La$_{2}$Zn$_{6}$Sn$_{3}$ (space group P-62m) | r2SCAN meta-GGA | magnetic moment: 0.00 μB/atom